With EAM (force field), we obtain for the (11$\bar{2}$0) surface plane of Al$_3$AgTi$_2$ [P3m1] (7.3 Å thin film) a specific surface energy of 1.2 J m-2. With PBEsol, we obtain for Zn substituting for Al in CoNi3Al4 [Cmmm] (12.5% Zn) a mean density of states in a window of roughly ±0.4 eV centred on E$_F$ of 0.529 states/eV per atom, a DOS spin polarization near E$_F$ of -0.03 %, a net magnetic moment of the simulation cell (spin only) of 0.574 μ_B and a maximum spin magnetic moment on a single atom of 0.260 μ_B. Calculations on tantalum substituting for zirconium (Ta$_\text{Zr}$) (next to 4 Hf, 4 Zn and 4 Zr) in Zn$_3$Zr$_4$Hf [P4/mmm] (1 out of 16) with r²SCAN+SOC (remark: doubtful: it includes the strain energy of another functional's geometry) yield a ΔE$_{sub}$ of 0.7 eV. Calculations on Ti3Fe2Ga [P4/mmm] with SevenNet-0 (machine-learned potential) (remark: without LO-TO splitting) yield a highest-frequency Γ mode without LO–TO splitting of 275 cm⁻¹.